DFT results

r2SCAN+rVV10 gives S5 Se1 Ti1 Zr2 (space group Cm, No. 8) a median energy of the optical transitions of 3.189 eV.
r²SCAN gives Ag3 Se4 Te1 (space group Cmmm, No. 65) (ε_[001] = +1%, uniaxial) (remark: doubtful) a density of states within about 0.4 eV of the Fermi level of 0.444 states/eV per atom.